{"formula": "Cs2Sn2Br4ClI", "sg": "Amm2", "xc": "SevenNet-l3i5 (machine-learned potential)", "highest Γ-point phonon frequency of the simulation cell [1/cm]": 166.1}